Crystal & Symmetry & Theory & ΔE$_{f}$ [eV/atom] \\
\hline
monoclinic HfTiIr$_{2}$As$_{2}$ & Pm, No. 6 & r²SCAN & -0.97 \\
LiBa4Pa3S12 & Im-3m & r2SCAN+rVV10 & -2.05 \\